Calculations on HfTi7MnB18 (C2) with r²SCAN yield a formation energy of -0.99 eV per atom. Calculations on VCr2Cu (P4mm, No. 99) with r²SCAN yield a formation energy of 0.06 eV per atom. Calculations on BiInTe (P-3m1) with optB86b-vdW yield a formation energy of -0.16 eV per atom. With r²SCAN, we obtain for InTi2Se4 (Fd-3m, No. 227) a formation energy of -1.09 eV per atom. With r²SCAN, we obtain for Zr4BN3 (Pm-3m, No. 221) a formation energy of -1.67 eV per atom. Calculations on palladium monocarbide (PdC) (P3, No. 143) with r²SCAN+rVV10 yield a formation energy of 0.07 eV per atom. Calculations on BaSnSb2S6 (C2/c, No. 15) with r²SCAN yield a formation energy of -0.77 eV per atom. Calculations on CuHgO2 (P4_12_12, No. 92) with r²SCAN+U yield a formation energy of -0.59 eV per atom. With r²SCAN, we obtain for SrTiNb2N5 (P2_1/m, No. 11) a formation energy of -1.38 eV per atom. With r²SCAN, we obtain for Zn2MoSiN4 (Cm, No. 8) a formation energy of -0.62 eV per atom. With r²SCAN, we obtain for Nb2Fe3Sn (P6_3/mmc, No. 194) a formation energy of -0.05 eV per atom. With r²SCAN+rVV10, we obtain for Zn2Sc2S5 (Cc, No. 9) a formation energy of -1.62 eV per atom.